Calculated properties

r2SCAN shifted to the HSE06 gap + SOC run on BiSb₃Te₆ (P2₁/m, No. 11) finished: calculated optical absorption onset relative to Eg = 0.21 eV, direct absorption edge (α = 10 μm⁻¹) = 0.86 eV, α_dir(589 nm) = 63 per μm, limiting efficiency of a 0.5-micrometre-thick solar cell based on the direct absorption spectrum = 2.3 %
r²SCAN run on niobium silicide NbSi (Cmcm, No. 63) finished: cell volume per atom = 15.3 Å³/atom